Computed values

At the DFT (r2SCAN) level, non-crystalline Zr0.41Hf0.37La0.22O1.89 (remark: a learned potential made the glass) shows an εs of 22.1. At the DFT (r2SCAN) level, non-crystalline Ta0.73Y0.27O2.23 (remark: a learned potential made the glass) shows an εs of 17.8. At the DFT (r2SCAN) level, non-crystalline Sb0.33Te0.33Se0.34 (remark: a learned potential made the glass) shows an εs of 32.3. At the r2SCAN with HSE06's shift level, non-crystalline In0.56Sn0.24Zn0.2O1.52 (remark: a learned potential made the glass) shows a RI at 633 nm of 2.138. At the r2SCAN with HSE06's shift level, non-crystalline Sn0.5Ga0.41Hf0.09O1.795 (remark: a learned potential made the glass) shows a RI at 633 nm of 2.027. At the r2SCAN+rVV10 level, non-crystalline ZrHfBaOxNy (Zr:Hf:Ba = 54:38:8, O:N = 75:25) (remark: a learned potential made the glass) shows a density of 7.061 g/cm3, a Young's modulus (Y) of 131 GPa, a ⟨CN_cation⟩ of 6.24, an avg. bond length of 2.208 Å and a ΔEf of -3.12 eV/atom. According to DFT (r2SCAN), non-crystalline Hf0.55La0.36Ta0.09O1.865 (remark: a learned potential made the glass) has an εs of 22.4. At the DFT (r2SCAN) level, non-crystalline Ge0.45As0.17Se0.38 (remark: a learned potential made the glass) shows an εs of 18.1. According to r2SCAN with HSE06's shift, amorphous Hf67Mg33 oxide (remark: a learned potential made the glass) has a calculated Tauc bandgap Eg of 5.49 eV and a RI at 633 nm of 1.991. At the r2SCAN with HSE06's shift level, non-crystalline SiZrOxNy (Si:Zr = 93:7, O:N = 80:20) (remark: a learned potential made the glass) shows a calculated Tauc bandgap Eg of 4.05 eV and a RI at 633 nm of 1.641. At the r2SCAN with HSE06's shift level, non-crystalline Ga0.27As0.07Se0.66 (remark: a learned potential made the glass) shows a RI at 1550 nm of 2.587. At the r2SCAN with HSE06's shift level, non-crystalline Si0.64Ca0.24Al0.07Zn0.05O1.675 (remark: a learned potential made the glass) shows a calculated Tauc bandgap Eg of 6.08 eV and a RI at 633 nm of 1.572. According to DFT (r2SCAN), non-crystalline Ta0.68Si0.24La0.08O2.3 (remark: a learned potential made the glass) has an εs of 15.7. At the r2SCAN+rVV10 level, amorphous Zr59Ba28Ge13 oxide (remark: a learned potential made the glass) shows a density of 5.219 g/cm3, a Young's modulus (Y) of 81.9 GPa, a ⟨CN_cation⟩ of 6.28, an avg. bond length of 2.319 Å and a ΔEf of -3.32 eV/atom. According to DFT (r2SCAN), non-crystalline Hf0.58Zr0.25Al0.12Sc0.05O1.915 (remark: a learned potential made the glass) has an εs of 18.8. According to r2SCAN with HSE06's shift, non-crystalline Sn0.8Si0.2O2 (remark: a learned potential made the glass) has a calculated Tauc bandgap Eg of 2.68 eV and a RI at 633 nm of 1.950.